Calculated properties

crystal	symmetry	system	theory	remark	result
sphalerite ZnSe	-	interstitial Pt (Pt_i)	HSE	a lower state may be missing; a further charge may be stable; this method missed its lab check	highest stable defect charge state 2 e; minimum stable charge state 0.00 e
ordered inverse spinel Zn2SnO4	P4122	Er-on-Sn substitution	r2SCAN with HSE06 band edges	this method missed its lab check	highest stable defect charge state 1 e; minimum stable charge state -1 e
Zn4SeS3	P-43m	Nb at the Zn position (NbZn), chemically ordered alloy	DD-RSH-CAM	-	highest stable defect charge state 3 e
ferroelectric LiTaO3	R3c	Ag on Ta's site	HSE	a further charge may be stable; the carriers may be the host's own; a charge may not be stable	highest stable defect charge state 4 e
magnesium zinc oxide (MgZnO2)	Pmc21	Ga at the Mg position (GaMg), chemically ordered alloy	DD-RSH-CAM	this method missed its lab check	highest stable defect charge state 1 e; minimum stable charge state 0.00 e
cristobalite-like GeSe2	I-42d	Ir at the Ge position (IrGe)	HSE	a further charge may be stable	highest stable defect charge state 1 e
alpha-quartz GeO2	-	Gd on Ge's site	HSE	the carriers may be the host's own; a charge may not be stable; not checked against measurements	highest stable defect charge state 3 e
gallium aluminum phosphide (Ga3AlP4)	P-43m	Hf at the Ga position (HfGa), chemically ordered alloy	r2SCAN with HSE06 band edges	a further charge may be stable; this method missed its lab check	highest stable defect charge state 1 e; minimum stable charge state 0.00 e